Simulation summary

Task: estimate the PET-MAD-S 1.6+D3(BJ) (machine-learned potential) result for neutral sulfur on the tin site (SSn) (site 1 of 2) in TiSn2S3Se3 in No. 156 (36-atom cell, from the pure elements).
Answer: E_form 2.67 eV

Task: estimate the MACE-MPA-0+D3(BJ) (machine-learned potential) result for a neutral hydrogen interstitial defect (H_i) in lanthanum aluminate in No. 74 (40-atom cell, from the pure elements).
Answer: E_form 1.05 eV

Q: What does r2SCAN give for a neutral vacant zinc site (VZn) in Mg3Zn2O5 in No. 166 (40-atom cell, from the pure elements) (remark: doubtful: it includes the strain energy of another functional's geometry)?
A: The E_form is 5.98 eV.

Q: What does PBE+D3(BJ) give for a neutral aluminum interstitial (Al_i) in Ag2AlGaTe4 in No. 82 (32-atom cell, from the pure elements) (remark: doubtful: it includes the strain energy of another functional's geometry)?
A: The E_form is 0.83 eV.

Task: estimate the SevenNet-l3i5 (machine-learned potential) result for a neutral vacant sulfur site (VS) in galena (lead sulfide) (32-atom cell, Pb-rich).
Answer: E_form 0.82 eV

Task: estimate the PET-OMat-S (machine-learned potential) result for a neutral O vacancy (site 2 of 3) in SiO2 in Ima2 (36-atom cell, Si-rich).
Answer: E_form 1.20 eV

Q: What does r2SCAN give for a neutral vacant nitrogen site (VN) (site 3 of 4) in HfZr2TiN4 in No. 25 (32-atom cell, from the pure elements)?
A: The E_form is 3.61 eV.

Q: What does PBE give for a neutral vacant sulfur site (VS) (site 1 of 6) in HgCdS2 in No. 8 (36-atom cell, from the pure elements)?
A: The E_form is 1.67 eV.

Task: estimate the r2SCAN result for a neutral vacant antimony site (VSb) in a sheet of BiSbSe3 (35-atom cell, from the pure elements).
Answer: E_form 2.21 eV

Q: What does LDA give for a neutral Cu interstitial in TaMoS2Se2 in P-6m2 (24-atom cell, from the pure elements) (remark: doubtful: it includes the strain energy of another functional's geometry)?
A: The E_form is -0.27 eV.

Task: estimate the PET-OMat-S (machine-learned potential) result for a neutral vacant magnesium site (VMg) (site 2 of 3) in CaMg4Hf in No. 187 (36-atom cell, from the pure elements).
Answer: E_form 0.69 eV

Task: estimate the AM05 result for a neutral vacant rubidium site (VRb) in RbO3Cl in No. 160 (35-atom cell, from the pure elements) (remark: doubtful: it includes the strain energy of another functional's geometry).
Answer: E_form 4.87 eV

Q: What does PET-MAD-S 1.6 (machine-learned potential) give for neutral tellurium on the sulfur site (TeS) in WMoS2Te2 in No. 187 (24-atom cell, from the pure elements) (remark: doubtful: it includes the strain energy of another functional's geometry)?
A: The E_form is 1.27 eV.

Q: What does LDA give for a neutral fluorine interstitial defect (F_i) in MgZnO2 in No. 187 (32-atom cell, from the pure elements) (remark: doubtful: it includes the strain energy of another functional's geometry)?
A: The E_form is -0.96 eV.

Task: estimate the PBE result for a neutral hydrogen interstitial defect (H_i) in Si2CGe in No. 156 (32-atom cell, from the pure elements) (remark: doubtful: it includes the strain energy of another functional's geometry).
Answer: E_form 0.64 eV

Q: What does SevenNet-0 (machine-learned potential) give for a neutral vacant sodium site (VNa) (site 1 of 2) in KNa4Cl5 in No. 71 (30-atom cell, from the pure elements)?
A: The E_form is 3.27 eV.

Task: estimate the LAK result for a neutral Sb-on-S antisite in CoSbS in P213 (24-atom cell, from the pure elements) (remark: doubtful: it includes the strain energy of another functional's geometry).
Answer: E_form 2.98 eV

Task: estimate the PBEsol result for a neutral N interstitial in Sc4AlN5 in C2/m (30-atom cell, from the pure elements).
Answer: E_form 2.89 eV

Q: What does MACE-MPA-0 (machine-learned potential) give for neutral aluminum on the zirconium site (AlZr) in Al4Zr2C5 in No. 166 (44-atom cell, from the pure elements)?
A: The E_form is 3.43 eV.

Q: What does PBE+D3(BJ) give for a neutral H interstitial in WMoSe4 in P-6m2 (24-atom cell, from the pure elements)?
A: The E_form is 1.04 eV.

Q: What does PBEsol give for a neutral vacant oxygen site (VO) (next to 2 Ga and 1 In) in InGa2AlO6 in No. 8 (30-atom cell, from the pure elements)?
A: The E_form is 3.01 eV.

Q: What does PBE give for neutral beryllium on the silicon site (BeSi) in Be2YNbSi2 in No. 164 (24-atom cell, from the pure elements)?
A: The E_form is 1.09 eV.

Task: estimate the r2SCAN result for a neutral vacant gallium site (VGa) (site 5 of 5) in Ga5As3Sb2 in No. 8 (30-atom cell, from the pure elements) (remark: doubtful).
Answer: E_form 2.01 eV

Q: What does SevenNet-0 (machine-learned potential) give for a neutral Ga-on-In antisite (site 2 of 2) in In2GaAlN4 in P3m1 (32-atom cell, from the pure elements)?
A: The E_form is -1.21 eV.